Calculated properties

Task: estimate the PBEsol+SOC result for CrMn2I6 [No. 12].
Answer: maximum local spin moment 4.353 Bohr magnetons and largest absolute orbital contribution to an atom's magnetic moment 0.057 Bohr magnetons

Task: estimate the DFT-LDA result for MnTiCl6 [No. 148] (+3.38% shear strain between [11-20] and [0001]).
Answer: maximum local spin moment 4.219 Bohr magnetons, E_strain 2.415 meV per atom and shear stress σs 1.135 GPa